BaSrCa$_2$Se$_4$ [#10]
functional: r²SCAN+rVV10
electron DOS effective mass: 0.63 m0
N$_C$ (300 K): 1.3e+19 per cm³
CB1–CB2 separation: 0.06 eV
effective mass of a hole (m*$_h$): 0.79 m0
hole DOS effective mass: 0.87 m0
300 K effective density of valence-band states N$_V$: 2e+19 per cm³

Ra$_2$AgBr$_6$ [#14]
functional: r²SCAN+rVV10
E$_{form}$: -1.8 eV atom⁻¹

AgBi(SeO$_4$)$_2$ [#82]
functional: r2SCAN
E$_{form}$: -0.8 eV atom⁻¹

PaPt$_2$Zn [#166]
functional: r2SCAN
intensity reflection coefficient at 450 nm: 52 %
intensity reflection coefficient at 550 nm: 53 %
intensity reflection coefficient at 633 nm: 55 %
intensity reflection coefficient at 650 nm: 56 %